Simulation summary

compound & symmetry & case & method & remark & result \\
\hline
(100) SrLa$_{4}$Se$_{5}$ surface & I4/mmm & 8.5 Å thin film & DFT (r2SCAN) & - & γ$_{surf}$ 0.94 J/m2 \\
Ag3CuAl2 & - & (110) film, about 9 Å thick (on the ordered crystal's own axes), with Pt for the outermost Ag & DFT (r2SCAN) & doubtful & E$_{vac}$ − E$_{F}$ 4.55 eV \\
Mg$_{2}$HfO$_{4}$ & C2/m & - & DFT (PBEsol) & - & volume per atom 12.8 Å^3/atom \\
(100) Sr$_{2}$SnSb$_{2}$ surface & P4/mbm & 16.4 Å thin film & r2SCAN+SOC & - & γ$_{surf}$ 0.34 J/m2 \\